## dissociation of Rh(hfac)(CO)* into Rh(CO)* and hfac* on Rh(211), hfac: hexafluoroacetylacetonate
harmonic transition-state theory on optB88-vdW//rev-vdW-DF2 results
remark: the same calculation in rev-vdW-DF2 missed its lab check on barriers
log10 of the rate constant of the forward reaction in s⁻¹ at 200 °C: 3.7
log10 of the rate constant of the forward reaction in s⁻¹ at 300 °C: 5.2
log10 of the rate constant of the forward reaction in s⁻¹ at 400 °C: 6.2
common logarithm of the rate constant of the back reaction in s⁻¹ per site, at 300 °C and unit coverages: 6.4

## cubic Ca$_{3}$Pb (Pm$\bar{3}$m), geometry optimized at the r²SCAN level
r2SCAN+SOC + Boltzmann transport with a constant mean free path results
remark: the same calculation in r2SCAN missed its lab check; its Fermi surface is small, so slight doping could change this greatly; it has a gap, or nearly one, in some functional, so may be no metal; the lattice has imaginary phonons at 295 K in one or more functionals
ordinary Hall effect (OHE) coefficient at 295 K (weak field, negative for electrons): -15.2 ×10⁻¹⁰ m³/C

## tetragonal vanadium trialuminide (101) (I4/mmm), outer planes as cut: Al/Al/Al/V at depths of 0.0/0.9/1.7/2.6 Å, axes: 3.8 × 3.8 × 8.3 Å
rev-vdW-DF2 results
remark: not checked against measurements
surface energy γ (at mid-range chemical potentials): 1.8 J/m2
surface energy γ (Al-poor limit): 2.0 J/m2
surface energy γ (Al-rich limit): 1.5 J/m2

## OH-terminated amorphous TiO$_{2}$ (4.1 OH nm⁻²), H2O adsorbed on a full inhibitor layer of 3-hexyne (bound by hexyne + H* → C6H11*; 2.7 per nm²), simulation cell cross-section 1.46 nm²
r2SCAN+rVV10 results
remark: this method missed its lab check on layers' densities and losses; one patch of a glass that a learned potential made
molecular adsorption energy (negative if bound): -0.88 eV

## H abstraction from AlH(N(CH$_{3}$)$_{2}$)* by the Mo(110) surface giving Al(N(CH$_{3}$)$_{2}$)* + H*
r2SCAN+rVV10//rev-vdW-DF2 results
remark: this method puts whole depositions too far uphill; a bond is so stretched that an adsorbate may be little more than its pieces
ΔE of reaction with adsorbates at infinite separation: -0.27 eV

## formation of the CO⁺/FeI$_{2}$⁻ ion pair in electron collisions with free FeI$_{2}$(CO) molecules
ωB97M-V//ωB97X-D3(BJ) results
remark: not checked against measurements
thermodynamic energy threshold E$_{thr}$ at 0 K: 12.22 eV

## LiPdIn2 (Fm-3m)
RPBE results
length of lattice vector a: 6.7217 Å

## amorphous In$_{2}$O$_{3}$ (a-In$_{2}$O$_{3}$), In atom (bonded to 5 O; 3.82 Å from the defect) at an O vacancy holding one H (charge +1; as H on metal; the missing O was bonded to 4 In; nearest metals In at 1.8 Å, In at 2.6 Å, In at 2.6 Å, In at 3.6 Å and In at 3.6 Å)
r2SCAN meta-GGA results
remark: not checked against measurements; a learned potential made the glass; includes a lasting rearrangement of the glass; without the cell's charged background, about 0.2 eV higher per unit of positive charge; with the core hole its sign may differ
In 1s binding energy shift in the initial-state approximation, relative to the In mean in the pristine film: 0.05 eV
initial-state In 1s core-level binding energy shift relative to the same atom in the defect-free structure: -0.04 eV

## Bi_ad on free-standing ML 2H-MoSe$_{2}$
HSE06 hybrid DFT results
remark: such sites, shapes and spins missed their lab check
out-of-plane height of Bi above the monolayer's outer atomic plane in the -1 charge state: 2.80 Å
net atomic charge of Bi from Bader analysis, charge state -1: -0.08 e

## gas-phase ion-pair formation e⁻ + MgH(vinyl) → Mg(vinyl)⁺ + H⁻ + e⁻
ωB97M-V//ωB97X-D3(BJ) results
remark: not checked against measurements
thermodynamic energy threshold E$_{thr}$ at 0 K: 8.91 eV

## the reaction AlH(CH3)2F* → Al(CH3)2F* + H* on Al-terminated RuAl(100)
r2SCAN+rVV10//rev-vdW-DF2 results
remark: this method puts whole depositions too far uphill
ΔE of reaction with adsorbates at infinite separation: 0.47 eV

## gas-phase ion-pair formation e⁻ + Ta(NtBu)F → Ta(NtBu)⁺ + F⁻ + e⁻
r2SCAN-D4//ωB97X-D3(BJ) results
remark: not checked against measurements; a ground state's spin is unsure
thermodynamic energy threshold E$_{thr}$ at 0 K: 9.75 eV